rhombohedral AsClCuSc in R3m, #160 by PET-OMat-S (machine-learned potential) (remark: doubtful: it includes the strain energy of another functional's geometry) → formation energy -0.76 eV per atom
Zr3S2Se2Te2 in C2/m by DFT (LDA) → formation energy -1.31 eV per atom